Computed values

Task: estimate the r2SCAN+rVV10 result for trichloro(cyclopentadienyl)hafnium adsorbed on a full inhibitor layer of butanethiol (bound by BuSH → C4H9S* + ½ H2; 6.1 per nm²), less one molecule per cell, on bare W(110) slab (1.48 nm² surface unit cell) (remark: the reference layer relaxed to a lower form).
Answer: minimum distance between hydrogen atoms of the molecule and hydrogen atoms of the inhibitors 2.19 Å, z(Hf, precursor) − z(top heavy atom, undisturbed layer) 2.0 Å and Bader charge of the adsorbate -0.06 e